Simulation summary

Calculations on the reaction Mo(CO)6 → Mo(CO)5* + CO on adsorbate-free amorphous HfO₂ (simulation cell cross-section 1.19 nm²) with r2SCAN+rVV10 (remark: one patch of a glass that a learned potential made) yield an interatomic distance across the newly formed Mo–O bond in the relaxed product of 2.21 Å. Calculations on the reaction Mo(CO)6 → Mo(CO)5* + CO on α-cristobalite SiO2(101) with 4.9 single silanols per nm² (1.63 nm² cell) with r2SCAN+rVV10 yield an interatomic distance across the newly formed Mo–O bond in the relaxed product of 2.33 Å. Calculations on the reaction O-H* + MoCp2H2 → O-MoH2(C5H5)* + CpH (MoCp2H2 = bis(cyclopentadienyl)dihydridomolybdenum) on amorphous Ta₂O₅ with 4.7 OH/nm² (simulation cell cross-section 1.27 nm²) with r2SCAN+rVV10 (remark: one patch of a glass that a learned potential made; the slab has a lower form) yield an interatomic distance across the newly formed Mo–O bond in the relaxed product of 1.85 Å. Calculations on the reaction O-H* + MoO2Cl2 → O-MoO2Cl* + HCl on Si0.5Ge0.5(100), with OH on each dimer's Si and H on its Ge, on alternate sides of the row (1.22 nm² cell) with r2SCAN+rVV10 (remark: one random arrangement of the alloy) yield an interatomic distance across the newly formed Mo–O bond in the relaxed product of 1.84 Å.